Simulation summary

Within r²SCAN, In3Fr2 (I4/mmm) is found to have a formation energy from the elements of -0.26 eV/atom.
ZrAu2Cs2Te4 (C222) was studied in r2SCAN+rVV10, where its formation energy from the elements equals -0.90 eV/atom.
Within r²SCAN, SnGa3Pt12 (P4/mmm) is found to have a formation energy from the elements of -0.45 eV/atom.
Within r2SCAN+rVV10, C2H8AsNO6 (P21/c) is found to have a formation energy from the elements of -0.88 eV/atom.
Within r²SCAN, NbHf2B6 (P6/mmm) is found to have a formation energy from the elements of -0.96 eV/atom.
Within r²SCAN, Al2ZnSr2 (C2/m) is found to have a formation energy from the elements of -0.23 eV/atom.
In2La6CO (Fm-3m) was studied in r²SCAN, where its formation energy from the elements equals -1.07 eV/atom.
Within r²SCAN, Li2AcRhH8 (P-3m1) is found to have a formation energy from the elements of -0.54 eV/atom.